{"formula": "Na2Si2O5 (amorphous)", "case": "reaction Si-O + H2O → Si-OH + H-O of one molecule with one Si-O bond, at one 1.57 Å bond picked for a low transition state, with the attacked Si bonded to 4 O, and the leaving O to 1 Si and 3 Na at angles of 119°, 119° and 120° to the bond, at the transition state", "xc": "r2SCAN+rVV10", "remark": "a learned potential made the glass; other bonds change too; the attacked bond doesn't fully break", "imaginary frequency (rest of the glass fixed) [cm-1]": 174, "d(Si–O) between the attacked and leaving atoms [Å]": 1.64, "Si(attacked)–O(molecule) distance [Å]": 2.33, "interatomic distance between the reacting molecule's O and the migrating H [Å]": 1.56, "distance between the leaving-group oxygen and the transferring hydrogen [Å]": 1.03}
{"formula": "ZrO2 (amorphous)", "case": "reaction Zr-O + H2 → Zr-H + H-O of one molecule with one Zr-O bond, at the transition state for one representative 2.12 Å Zr–O bond, attacked Zr coordinated by 7 O, leaving O by 3 Zr at 107° and 108° to that bond", "xc": "r2SCAN+rVV10", "remark": "a learned potential made the glass; other bonds change too; the attacked bond doesn't fully break", "imaginary frequency (rest of the glass fixed) [cm-1]": 211, "d(Zr–O) between the attacked and leaving atoms [Å]": 2.32, "distance of the molecule's attacking hydrogen atom from the attacked zirconium atom [Å]": 2.20, "attacking hydrogen–transferred hydrogen separation [Å]": 1.18, "distance between the leaving-group oxygen and the transferring hydrogen [Å]": 1.09}